Computed values

| compound | space group | method | result |
|---|---|---|---|
| La3Sb2S | Immm | r²SCAN+rVV10 | resistivity times mean free path along worst axis 30.1 ×10⁻¹⁶ Ω m² |
| MgIrGa | I4mm | DFT (r2SCAN) | states at Fermi level with spin-orbit coupling 0.27 per eV per atom |
| In8Sn3Bi2 | C2/m | DFT (r2SCAN) | electrons per atom (filled shells, In 5s) 1.4; band centre from the Fermi level (filled shells, In 5s) -4.68 eV; electrons per atom (filled shells, In 5p) 1.7; electrons per atom (filled shells, Sn 5s) 1.6; band centre from the Fermi level (filled shells, Sn 5s) -6.59 eV; electrons per atom (filled shells, Sn 5p) 2.3 |
| Na5CuO2S | P4/mmm | DFT (r2SCAN) | elastic constant (C11) 80.5 GPa; elastic constant (C12) 9.9 GPa; elastic constant (C13) 25.1 GPa; elastic constant (C33) 104 GPa; elastic constant (C44) 12.5 GPa; elastic constant (C66) 18.1 GPa |
| Hf4NSe5 | C2/m | DFT (r2SCAN) | mean Bader basin volume (Hf) 13.2 Å³; mean Bader basin volume (N) 13.9 Å³; mean Bader basin volume (Se) 27.8 Å³ |
| Ni4In2N | I4/mmm | DFT (r2SCAN) | unscreened plasma energy of free electrons 3.81 eV; least unscreened plasma energy over polarisations 2.39 eV; lowest plasmon 12.87 eV; plasmonic quality −ε1/ε2 at 633 nm 0.12; sunlight absorbed by an opaque piece 43 %; daylight through a 10 nm film 35 % |
| Hf4PtAl | I422 | DFT (r2SCAN) | colour CIELAB (L*) 80; colour CIELAB (a*) 1; colour CIELAB (b*) 7; colour CIELAB (C*) 7 |
| K2Ca2US6 | C2/m | r²SCAN+rVV10 shifted to the HSE06 gap | theoretical onset above band gap 0.40 eV; onset of direct absorption at 10 per μm 3.00 eV; direct absorption at 589 nm 0.00 per μm; efficiency of an ideal solar cell 0.5 μm thick by direct absorption 7.5 % |